Computed values

Task: estimate the binary-encounter-Bethe (BEB) theory on Hartree-Fock orbitals with an ωB97M-V threshold result for gaseous SiH3(NHtBu) (name: (tert-butylamino)silane) (remark: not checked against measurements).
Answer: Maxwellian EII rate coefficient at kT_e = 2 eV 3.5e-16 m³/s, Maxwellian EII rate coefficient at kT_e = 3 eV 2.8e-15 m³/s, Maxwellian EII rate coefficient at kT_e = 5 eV 2e-14 m³/s and Maxwellian EII rate coefficient at kT_e = 10 eV 1.1e-13 m³/s

Q: What does binary-encounter-Bethe (BEB) theory on Hartree-Fock orbitals with an ωB97M-V threshold give for gaseous C2H5Br (name: bromoethane) (remark: not checked against measurements)?
A: The Maxwellian EII rate coefficient at kT_e = 2 eV is 3e-16 m³/s, the Maxwellian EII rate coefficient at kT_e = 3 eV is 2.3e-15 m³/s, the Maxwellian EII rate coefficient at kT_e = 5 eV is 1.5e-14 m³/s and the Maxwellian EII rate coefficient at kT_e = 10 eV is 7.2e-14 m³/s.

Q: What does binary-encounter-Bethe (BEB) theory on Hartree-Fock orbitals with an ωB97M-V threshold give for gaseous GeMe3(CH2Ph) (name: (benzyl)trimethylgermane) (remark: not checked against measurements)?
A: The Maxwellian EII rate coefficient at kT_e = 2 eV is 8.9e-16 m³/s, the Maxwellian EII rate coefficient at kT_e = 3 eV is 6.2e-15 m³/s, the Maxwellian EII rate coefficient at kT_e = 5 eV is 3.8e-14 m³/s and the Maxwellian EII rate coefficient at kT_e = 10 eV is 1.9e-13 m³/s.

Q: What does binary-encounter-Bethe (BEB) theory on Hartree-Fock orbitals with an ωB97M-V threshold give for gaseous InH2(OH) (name: dihydrido(hydroxo)indium) (remark: not checked against measurements)?
A: The Maxwellian EII rate coefficient at kT_e = 2 eV is 1.3e-16 m³/s, the Maxwellian EII rate coefficient at kT_e = 3 eV is 1.1e-15 m³/s, the Maxwellian EII rate coefficient at kT_e = 5 eV is 7.9e-15 m³/s and the Maxwellian EII rate coefficient at kT_e = 10 eV is 4.2e-14 m³/s.

Q: What does binary-encounter-Bethe (BEB) theory on Hartree-Fock orbitals with an ωB97M-V threshold give for gaseous WO(OH)2 (name: dihydroxooxotungsten) (remark: not checked against measurements; Hartree-Fock's electronic state may differ from DFT's)?
A: The Maxwellian EII rate coefficient at kT_e = 2 eV is 4.1e-16 m³/s, the Maxwellian EII rate coefficient at kT_e = 3 eV is 2.4e-15 m³/s, the Maxwellian EII rate coefficient at kT_e = 5 eV is 1.3e-14 m³/s and the Maxwellian EII rate coefficient at kT_e = 10 eV is 6.2e-14 m³/s.

Task: estimate the binary-encounter-Bethe (BEB) theory on Hartree-Fock orbitals with an ωB97M-V threshold result for gaseous SnOI2 (name: diiodooxotin) (remark: not checked against measurements).
Answer: Maxwellian EII rate coefficient at kT_e = 2 eV 5.5e-16 m³/s, Maxwellian EII rate coefficient at kT_e = 3 eV 4.3e-15 m³/s, Maxwellian EII rate coefficient at kT_e = 5 eV 2.6e-14 m³/s and Maxwellian EII rate coefficient at kT_e = 10 eV 1.2e-13 m³/s

Q: What does binary-encounter-Bethe (BEB) theory on Hartree-Fock orbitals with an ωB97M-V threshold give for gaseous GeMeI3 (name: triiodo(methyl)germane) (remark: not checked against measurements)?
A: The Maxwellian EII rate coefficient at kT_e = 2 eV is 9.6e-16 m³/s, the Maxwellian EII rate coefficient at kT_e = 3 eV is 7.2e-15 m³/s, the Maxwellian EII rate coefficient at kT_e = 5 eV is 4.1e-14 m³/s and the Maxwellian EII rate coefficient at kT_e = 10 eV is 1.8e-13 m³/s.

Q: What does binary-encounter-Bethe (BEB) theory on Hartree-Fock orbitals with an ωB97M-V threshold give for gaseous Rh(NMe2)3 (name: tris(dimethylamido)rhodium) (remark: not checked against measurements; Hartree-Fock's electronic state may differ from DFT's)?
A: The Maxwellian EII rate coefficient at kT_e = 2 eV is 1.3e-15 m³/s, the Maxwellian EII rate coefficient at kT_e = 3 eV is 7.6e-15 m³/s, the Maxwellian EII rate coefficient at kT_e = 5 eV is 4.1e-14 m³/s and the Maxwellian EII rate coefficient at kT_e = 10 eV is 2e-13 m³/s.

Task: estimate the binary-encounter-Bethe (BEB) theory on Hartree-Fock orbitals with an ωB97M-V threshold result for gaseous InH(OiPr) (name: hydrido(isopropoxo)indium) (remark: not checked against measurements).
Answer: Maxwellian EII rate coefficient at kT_e = 2 eV 4.8e-16 m³/s, Maxwellian EII rate coefficient at kT_e = 3 eV 3.1e-15 m³/s, Maxwellian EII rate coefficient at kT_e = 5 eV 1.8e-14 m³/s and Maxwellian EII rate coefficient at kT_e = 10 eV 9.3e-14 m³/s

Task: estimate the binary-encounter-Bethe (BEB) theory on Hartree-Fock orbitals with an ωB97M-V threshold result for gaseous HfCl2(OMe) (name: dichloro(methoxo)hafnium) (remark: not checked against measurements; Hartree-Fock's electronic state may differ from DFT's).
Answer: Maxwellian EII rate coefficient at kT_e = 2 eV 5.4e-16 m³/s, Maxwellian EII rate coefficient at kT_e = 3 eV 3.5e-15 m³/s, Maxwellian EII rate coefficient at kT_e = 5 eV 2e-14 m³/s and Maxwellian EII rate coefficient at kT_e = 10 eV 1e-13 m³/s

Task: estimate the binary-encounter-Bethe (BEB) theory on Hartree-Fock orbitals with an ωB97M-V threshold result for gaseous TaF3Cl (name: chlorotrifluorotantalum) (remark: not checked against measurements; Hartree-Fock's electronic state may differ from DFT's).
Answer: Maxwellian EII rate coefficient at kT_e = 2 eV 1.4e-16 m³/s, Maxwellian EII rate coefficient at kT_e = 3 eV 1.1e-15 m³/s, Maxwellian EII rate coefficient at kT_e = 5 eV 7.8e-15 m³/s and Maxwellian EII rate coefficient at kT_e = 10 eV 4.8e-14 m³/s

Task: estimate the binary-encounter-Bethe (BEB) theory on Hartree-Fock orbitals with an ωB97M-V threshold result for gaseous SnH2(OMe) (name: dihydrido(methoxo)tin) (remark: not checked against measurements).
Answer: Maxwellian EII rate coefficient at kT_e = 2 eV 3.6e-16 m³/s, Maxwellian EII rate coefficient at kT_e = 3 eV 2.4e-15 m³/s, Maxwellian EII rate coefficient at kT_e = 5 eV 1.4e-14 m³/s and Maxwellian EII rate coefficient at kT_e = 10 eV 6.6e-14 m³/s

Q: What does binary-encounter-Bethe (BEB) theory on Hartree-Fock orbitals with an ωB97M-V threshold give for gaseous SiBrI3 (name: bromotriiodosilane) (remark: not checked against measurements)?
A: The Maxwellian EII rate coefficient at kT_e = 2 eV is 8.6e-16 m³/s, the Maxwellian EII rate coefficient at kT_e = 3 eV is 6.8e-15 m³/s, the Maxwellian EII rate coefficient at kT_e = 5 eV is 4e-14 m³/s and the Maxwellian EII rate coefficient at kT_e = 10 eV is 1.8e-13 m³/s.

Q: What does binary-encounter-Bethe (BEB) theory on Hartree-Fock orbitals with an ωB97M-V threshold give for gaseous TaCl4(OEt) (name: tetrachloro(ethoxo)tantalum) (remark: not checked against measurements; Hartree-Fock's electronic state may differ from DFT's)?
A: The Maxwellian EII rate coefficient at kT_e = 2 eV is 2.6e-16 m³/s, the Maxwellian EII rate coefficient at kT_e = 3 eV is 2.8e-15 m³/s, the Maxwellian EII rate coefficient at kT_e = 5 eV is 2.3e-14 m³/s and the Maxwellian EII rate coefficient at kT_e = 10 eV is 1.4e-13 m³/s.

Q: What does binary-encounter-Bethe (BEB) theory on Hartree-Fock orbitals with an ωB97M-V threshold give for gaseous GeF2Br2 (name: dibromodifluorogermane) (remark: not checked against measurements)?
A: The Maxwellian EII rate coefficient at kT_e = 2 eV is 1.4e-16 m³/s, the Maxwellian EII rate coefficient at kT_e = 3 eV is 1.5e-15 m³/s, the Maxwellian EII rate coefficient at kT_e = 5 eV is 1.2e-14 m³/s and the Maxwellian EII rate coefficient at kT_e = 10 eV is 6.9e-14 m³/s.

Task: estimate the binary-encounter-Bethe (BEB) theory on Hartree-Fock orbitals with an ωB97M-V threshold result for gaseous CoHF (name: fluorohydridocobalt) (remark: not checked against measurements; Hartree-Fock's electronic state may differ from DFT's).
Answer: Maxwellian EII rate coefficient at kT_e = 2 eV 5.6e-17 m³/s, Maxwellian EII rate coefficient at kT_e = 3 eV 5.7e-16 m³/s, Maxwellian EII rate coefficient at kT_e = 5 eV 4.3e-15 m³/s and Maxwellian EII rate coefficient at kT_e = 10 eV 2.5e-14 m³/s

Task: estimate the binary-encounter-Bethe (BEB) theory on Hartree-Fock orbitals with an ωB97M-V threshold result for gaseous CF3NF2 (name: pentafluoromethylamine) (remark: not checked against measurements).
Answer: Maxwellian EII rate coefficient at kT_e = 2 eV 1.5e-17 m³/s, Maxwellian EII rate coefficient at kT_e = 3 eV 2.1e-16 m³/s, Maxwellian EII rate coefficient at kT_e = 5 eV 2.5e-15 m³/s and Maxwellian EII rate coefficient at kT_e = 10 eV 2.3e-14 m³/s

Task: estimate the binary-encounter-Bethe (BEB) theory on Hartree-Fock orbitals with an ωB97M-V threshold result for gaseous TaFCl3 (name: trichlorofluorotantalum) (remark: not checked against measurements; Hartree-Fock's electronic state may differ from DFT's).
Answer: Maxwellian EII rate coefficient at kT_e = 2 eV 2.8e-16 m³/s, Maxwellian EII rate coefficient at kT_e = 3 eV 2.2e-15 m³/s, Maxwellian EII rate coefficient at kT_e = 5 eV 1.5e-14 m³/s and Maxwellian EII rate coefficient at kT_e = 10 eV 8.6e-14 m³/s

Q: What does binary-encounter-Bethe (BEB) theory on Hartree-Fock orbitals with an ωB97M-V threshold give for gaseous SnFI3 (name: fluorotriiodotin) (remark: not checked against measurements)?
A: The Maxwellian EII rate coefficient at kT_e = 2 eV is 6.6e-16 m³/s, the Maxwellian EII rate coefficient at kT_e = 3 eV is 5.4e-15 m³/s, the Maxwellian EII rate coefficient at kT_e = 5 eV is 3.3e-14 m³/s and the Maxwellian EII rate coefficient at kT_e = 10 eV is 1.5e-13 m³/s.

Q: What does binary-encounter-Bethe (BEB) theory on Hartree-Fock orbitals with an ωB97M-V threshold give for gaseous GaH2(SiMe3) (name: dihydrido(trimethylsilyl)gallium) (remark: not checked against measurements)?
A: The Maxwellian EII rate coefficient at kT_e = 2 eV is 4.8e-16 m³/s, the Maxwellian EII rate coefficient at kT_e = 3 eV is 3.6e-15 m³/s, the Maxwellian EII rate coefficient at kT_e = 5 eV is 2.3e-14 m³/s and the Maxwellian EII rate coefficient at kT_e = 10 eV is 1.2e-13 m³/s.

Task: estimate the binary-encounter-Bethe (BEB) theory on Hartree-Fock orbitals with an ωB97M-V threshold result for gaseous SiI(OMe) (name: iodo(methoxo)silicon) (remark: not checked against measurements).
Answer: Maxwellian EII rate coefficient at kT_e = 2 eV 6.5e-16 m³/s, Maxwellian EII rate coefficient at kT_e = 3 eV 4.4e-15 m³/s, Maxwellian EII rate coefficient at kT_e = 5 eV 2.4e-14 m³/s and Maxwellian EII rate coefficient at kT_e = 10 eV 1.1e-13 m³/s

Q: What does binary-encounter-Bethe (BEB) theory on Hartree-Fock orbitals with an ωB97M-V threshold give for gaseous Hf(OMe)4(AsH3) (name: (arsine)tetramethoxohafnium) (remark: not checked against measurements; Hartree-Fock's electronic state may differ from DFT's)?
A: The Maxwellian EII rate coefficient at kT_e = 2 eV is 4.6e-16 m³/s, the Maxwellian EII rate coefficient at kT_e = 3 eV is 4.1e-15 m³/s, the Maxwellian EII rate coefficient at kT_e = 5 eV is 2.9e-14 m³/s and the Maxwellian EII rate coefficient at kT_e = 10 eV is 1.6e-13 m³/s.

Task: estimate the binary-encounter-Bethe (BEB) theory on Hartree-Fock orbitals with an ωB97M-V threshold result for gaseous WPhF5 (name: pentafluoro(phenyl)tungsten) (remark: not checked against measurements; Hartree-Fock's electronic state may differ from DFT's).
Answer: Maxwellian EII rate coefficient at kT_e = 2 eV 3e-16 m³/s, Maxwellian EII rate coefficient at kT_e = 3 eV 2.4e-15 m³/s, Maxwellian EII rate coefficient at kT_e = 5 eV 1.7e-14 m³/s and Maxwellian EII rate coefficient at kT_e = 10 eV 1e-13 m³/s

Task: estimate the binary-encounter-Bethe (BEB) theory on Hartree-Fock orbitals with an ωB97M-V threshold result for gaseous SnCl3(NHMe) (name: trichloro(methylamido)tin) (remark: not checked against measurements).
Answer: Maxwellian EII rate coefficient at kT_e = 2 eV 2.7e-16 m³/s, Maxwellian EII rate coefficient at kT_e = 3 eV 2.6e-15 m³/s, Maxwellian EII rate coefficient at kT_e = 5 eV 2e-14 m³/s and Maxwellian EII rate coefficient at kT_e = 10 eV 1.1e-13 m³/s